According to DFT-HSE06, the Na interstitial (Na_{i}) in ordered Ga0.125Al0.875N (Cm) (an ordered alloy) (remark: this charge state isn't settled) has a distance from the Na atom to its nearest neighbour, N (charge -1) of 2.21 Å. According to DFT-HSE06, substitutional Na on the B site (NaB) in Al7BN8 (Cm) (an ordered alloy) has a distance from the Na atom to its nearest neighbour, N (charge -2) of 2.24 Å and a displacement of the Na atom from the lattice site (charge -2) of 0.15 Å.